Computed values

orthorhombic GeRh6Zn5 (Cmmm) by r2SCAN -> NN Rh–Ge separation 2.54 Å, NN Rh–Zn separation 2.55 Å
Y4Mg3Ru (P4/mmm) by r2SCAN -> NN Y–Ru separation 2.97 Å, NN Y–Mg separation 3.30 Å
triclinic C14H24LiP (P-1) by r2SCAN+rVV10 -> NN C–H separation 1.08 Å, minimum C–C interatomic distance 1.40 Å, NN C–P separation 1.74 Å, NN Li–C separation 2.11 Å
PdCu2Au2 (Cmc21) by r2SCAN -> NN Cu–Au separation 2.52 Å, NN Pd–Cu separation 2.65 Å
C18H14Cl2N2Pt (C2/c) by r2SCAN+rVV10 -> NN H–C separation 1.08 Å, NN N–C separation 1.33 Å, minimum C–C interatomic distance 1.37 Å, NN N–Pt separation 2.02 Å, NN Pt–Cl separation 2.31 Å
RaSnTeO6 (P312) by r2SCAN -> NN Te–O separation 1.94 Å, NN Sn–O separation 2.07 Å, NN Ra–O separation 2.79 Å
YZr4Zn5 (P4/mmm) by r2SCAN -> NN Zr–Zn separation 2.86 Å, NN Y–Zn separation 3.06 Å
orthorhombic LaSe3Ti (Pnma) by r2SCAN -> NN Ti–Se separation 2.52 Å, NN La–Se separation 3.07 Å
Ag2GaAl4 (R-3m) by r2SCAN -> NN Ga–Al separation 2.76 Å, NN Ag–Al separation 2.77 Å
orthorhombic BTiV (Cmcm) by r2SCAN -> minimum B–B interatomic distance 1.79 Å, NN Ti–B separation 2.35 Å, NN V–B separation 2.46 Å
tetragonal NiTi2Zn (P4mm) by r2SCAN -> NN Ni–Zn separation 2.53 Å, NN Ti–Ni separation 2.56 Å, NN Ti–Zn separation 2.73 Å
hexagonal DyGa3 (P63/mmc) by r2SCAN -> minimum Ga–Ga interatomic distance 2.63 Å, NN Dy–Ga separation 2.97 Å
K2Ni2US4 (C2/m) by r2SCAN -> NN Ni–S separation 2.29 Å, NN U–S separation 2.67 Å, NN K–S separation 3.16 Å
monoclinic CeF6V (C2/m) by r2SCAN+U -> NN V–F separation 1.94 Å, NN Ce–F separation 2.31 Å
tetragonal AlI2Pd5 (I4/mmm) by r2SCAN+rVV10 -> NN Pd–Al separation 2.67 Å, minimum Pd–Pd interatomic distance 2.67 Å, NN Pd–I separation 2.75 Å
hexagonal Sb2Ti6V (P-62m) by r2SCAN -> NN Ti–V separation 2.49 Å, NN Ti–Sb separation 2.82 Å